[r2SCAN+rVV10] lithium copper chloride Li4CuCl3 (space group Pm-3m, cubic): electron effective mass = 0.49 m_0
[DFT-r2SCAN] Zn2SnGeO6 (space group R3, rhombohedral): electron effective mass = 0.25 m_0
[r2SCAN+rVV10] Ge2TeI2 (space group P-3m1, trigonal): electron effective mass = 0.74 m_0
[r2SCAN+D4] zinc bromide (space group R-3m, rhombohedral): electron effective mass = 0.52 m_0
[r2SCAN+rVV10] lithium tantalum nitride LiTaN2 (space group R-3m, rhombohedral): electron effective mass = 0.55 m_0
[r2SCAN+D4] GaGe2As (space group R3m, rhombohedral): electron effective mass = 0.18 m_0
[DFT-r2SCAN] IrPS (space group Pca21, orthorhombic): electron effective mass = 0.59 m_0
[DFT-r2SCAN] strontium copper oxide SrCu2O2 (space group I41/amd, tetragonal): electron effective mass = 0.90 m_0
[DFT-r2SCAN] dolomite-type SrSn(BO3)2: electron effective mass = 0.66 m_0
[r2SCAN+rVV10] BaPb3S4 (space group I4/mmm): electron effective mass = 0.21 m_0
[DFT-r2SCAN] Lu2Br2Cl (space group C2/m, monoclinic): electron effective mass = 1.77 m_0
[DFT-r2SCAN] lutetium oxysulfide (space group P-3m1, trigonal): electron effective mass = 0.66 m_0
[DFT-r2SCAN] lead(II) oxide (space group P4/nmm, tetragonal): electron effective mass = 0.51 m_0
[DFT-r2SCAN] cesium thallium chloride Cs3TlCl4 (space group Fmm2, orthorhombic): electron effective mass = 1.13 m_0
[DFT-r2SCAN] InAlO3 (space group R3c): electron effective mass = 0.32 m_0
[DFT-r2SCAN] Mg2GaTaO6 (space group R3): electron effective mass = 1.13 m_0
[DFT-r2SCAN] TlAsS4 (space group Pnc2, orthorhombic): electron effective mass = 0.33 m_0
[DFT-r2SCAN] Hg4SiS6 (space group Cc, monoclinic): electron effective mass = 0.15 m_0
[DFT-r2SCAN] Na2ZrTeO6 (space group P21/c, monoclinic): electron effective mass = 0.55 m_0
[DFT-r2SCAN] BaCuSbSe3 (space group Cc, monoclinic): electron effective mass = 0.32 m_0
[DFT-r2SCAN] defect chalcopyrite zinc aluminum selenide: electron effective mass = 0.23 m_0
[r2SCAN, without spin-orbit coupling] indium(I) bromide (space group P213, cubic): electron effective mass = 0.75 m_0
[DFT-r2SCAN] CaGeSiO5 (space group C2/c): electron effective mass = 0.48 m_0
[DFT-r2SCAN] Cu2SiSeS2 (space group Imm2, orthorhombic): electron effective mass = 0.37 m_0
[DFT-r2SCAN] Cd2P3I (space group C2/c): electron effective mass = 0.31 m_0
[DFT-r2SCAN] yttrium iron nitride Y2FeN3 (space group Immm, orthorhombic): electron effective mass = 0.44 m_0
[r2SCAN+rVV10] MnGe3Te4 (space group Pm, monoclinic): electron effective mass = 0.23 m_0
[DFT-r2SCAN] strontium calcium lead sulfide SrCaPb2S4 (space group P4/nmm, tetragonal): electron effective mass = 0.25 m_0
[r2SCAN+rVV10] cesium hafnium iodide (space group Fm-3m, cubic): electron effective mass = 1.22 m_0
[r2SCAN+rVV10] chalcostibite-type copper antimony diselenide: electron effective mass = 0.50 m_0
[DFT-r2SCAN] Al2CO (space group Pna21): electron effective mass = 0.30 m_0
[r2SCAN+rVV10] strontium hydroxide (space group P-3m1, trigonal): electron effective mass = 0.48 m_0